Calculated properties

threefold vacancy beside Sr in HfO2 at Δμ(O) = −2 eV was studied in VASP (PBEsol, Makov-Payne), where its effective Hubbard U of the defect equals 0.812 eV and its binding energy E_b equals 1.79 eV.